With DFT-PBEsol, we obtain for Pt4Pd3In (#139) a D(E) averaged from about 0.2 eV below to about 0.2 eV above EF of 1.262 states/eV per atom, a GH of 60.42 GPa, an E_VRH of 166.5 GPa, an elastic tensor component C11 of 277.0 GPa, an elastic tensor component C12 of 216.9 GPa and an elastic tensor component C13 of 195.1 GPa.
With rVV10, we obtain for FeGeO3 (#51) a D(E) averaged from about 0.2 eV below to about 0.2 eV above EF of 0.405 states/eV per atom, an electron spin polarization in an energy window around EF of -91.61 %, a GH of 24.73 GPa, an E_VRH of 66.45 GPa, a highest spin magnetic moment among all atomic sites of 3.486 Bohr magnetons and an isotropic Poisson ratio (VRH) of 0.343.
With DFT-HSE06, we obtain for MgP3 (#166) a D(E) averaged from about 0.2 eV below to about 0.2 eV above EF of 0.217 states/eV per atom.
With DFT-r2SCAN, we obtain for MoCo3 (#139) (with the lattice vectors of MoPt3) (remark: doubtful) a D(E) averaged from about 0.2 eV below to about 0.2 eV above EF of 0.945 states/eV per atom, a mean carrier speed at the Fermi energy of 2.501 10⁵ m/s, an electron spin polarization in an energy window around EF of -27.58 % and a highest spin magnetic moment among all atomic sites of 1.859 Bohr magnetons.
Calculations on Ni2AuGa (#123) with SCAN (remark: doubtful: the average over energy may be far from the value at the Fermi level itself, and can even change the other way) yield a D(E) averaged from about 0.2 eV below to about 0.2 eV above EF of 0.520 states/eV per atom and a mean carrier speed at the Fermi energy of 1.900 10⁵ m/s.
With LAK, we obtain for FeIr2Rh (I-4m2) a D(E) averaged from about 0.2 eV below to about 0.2 eV above EF of 0.658 states/eV per atom, a mean carrier speed at the Fermi energy of 4.029 10⁵ m/s, an electron spin polarization in an energy window around EF of 1.66 % and a highest spin magnetic moment among all atomic sites of 3.346 Bohr magnetons.
With optB88-vdW, we obtain for WC-type MoP (+1.5% isotropic strain within the (0001) plane) a D(E) averaged from about 0.2 eV below to about 0.2 eV above EF of 0.466 states/eV per atom, a mean carrier speed at the Fermi energy of 5.369 10⁵ m/s, an unscreened plasma energy averaged over polarisation directions of 5.127 eV, an intraband plasma frequency ωp (E ∥ ab) of 4.887 eV, a bare c-axis plasma frequency ωp,c of 5.575 eV and a ρ0λ averaged over transport directions of 11.44 10⁻¹⁶ Ω m².
Calculations on La2InCuSi2 (#187) with vdW-DF-cx yield a D(E) averaged from about 0.2 eV below to about 0.2 eV above EF of 0.710 states/eV per atom.
With optB88-vdW, we obtain for Sn3Ge2C (#119) (uniaxially strained by +2% along [001]) a D(E) averaged from about 0.2 eV below to about 0.2 eV above EF of 0.140 states/eV per atom.
Calculations on Si5C (#119) (+0.75% isotropic strain within the (001) plane) with r²SCAN+D3(BJ) yield a D(E) averaged from about 0.2 eV below to about 0.2 eV above EF of 0.028 states/eV per atom.
With DFT-PBEsol, we obtain for Mg3Co2Cu (#65) a D(E) averaged from about 0.2 eV below to about 0.2 eV above EF of 0.690 states/eV per atom, a GH of 55.02 GPa, an E_VRH of 138.7 GPa, an isotropic Poisson ratio (VRH) of 0.261, a speed of sound (longitudinal, polycrystalline) of 5.764 km/s and a vt (polycrystal) of 3.280 km/s.
With DFT-HSE06, we obtain for CaIrAs (P-6m2) a D(E) averaged from about 0.2 eV below to about 0.2 eV above EF of 0.471 states/eV per atom and a mean carrier speed at the Fermi energy of 6.114 10⁵ m/s.
Calculations on ZnSbP (#24) (with the lattice vectors of ZnAsP) with DFT-PBEsol yield a D(E) averaged from about 0.2 eV below to about 0.2 eV above EF of 0.011 states/eV per atom.
Calculations on NbO-type WN (-2% isotropic strain within the (001) plane) with DFT-PBEsol yield a D(E) averaged from about 0.2 eV below to about 0.2 eV above EF of 0.282 states/eV per atom, an unscreened plasma energy averaged over polarisation directions of 5.814 eV, an intraband plasma frequency ωp (E ∥ ab) of 5.797 eV, a bare c-axis plasma frequency ωp,c of 5.848 eV, a ρ0λ averaged over transport directions of 10.48 10⁻¹⁶ Ω m² and a resistivity–mean free path product in the basal plane of 10.50 10⁻¹⁶ Ω m².
Calculations on Sn3PbSi (#160) with DFT-r2SCAN yield a D(E) averaged from about 0.2 eV below to about 0.2 eV above EF of 0.104 states/eV per atom.
With PBEsol+SOC, we obtain for YVOSe2 (#12) (at p = 5 GPa) a D(E) averaged from about 0.2 eV below to about 0.2 eV above EF of 0.731 states/eV per atom, a highest spin magnetic moment among all atomic sites of 1.849 Bohr magnetons and a largest absolute orbital contribution to an atom's magnetic moment of 0.044 Bohr magnetons.